Simulation summary

Q: What does HSE06 give for MgZn2SeTe2 (space group Imm2, No. 44)?
A: The computed band gap is 2.52 eV.

Q: What does B3LYP give for TlRbHgTe (space group F-43m, No. 216)?
A: The computed band gap is 2.13 eV.

Task: estimate the HSEsol result for HfRuCoSi (space group F-43m, No. 216).
Answer: computed band gap 0.00 eV

Q: What does HSE06 give for PtSn2S3Se3 (space group P3m1, No. 156)?
A: The computed band gap is 0.89 eV.

Q: What does LDA give for PtAl3 (space group Cmcm, No. 63)?
A: The computed band gap is 0.00 eV.

Task: estimate the HSE06 result for SrAg2Se2 (space group P-3m1, No. 164).
Answer: computed band gap 1.49 eV

Q: What does LDA give for W2MoGeC4 (space group P3m1, No. 156) (-0.5% isotropic strain within the (11-20) plane)?
A: The computed band gap is 0.00 eV.

Task: estimate the HSE06 result for InAl2P3 (space group I-4m2, No. 119).
Answer: computed band gap 2.27 eV

Task: estimate the LDA result for Mg3Pt2ZnSi2 (space group P3m1, No. 156).
Answer: computed band gap 0.00 eV

Task: estimate the HSE06 result for KMg4Sb3 (space group P4/mmm, No. 123) (external pressure of 2 GPa).
Answer: computed band gap 1.01 eV

Task: estimate the LDA result for InGeSb (space group Cm).
Answer: computed band gap 0.00 eV

Task: estimate the HSE06 result for ScNi5 (space group F-43m, No. 216) (+1.6% (111) biaxial strain, out-of-plane dimension fixed).
Answer: computed band gap 0.00 eV